Calculated properties

RbLuO2(11-20) surface (P63/mmc), 8.5 Å slab | BEEF-vdW | CBM depth below vacuum 1.8 eV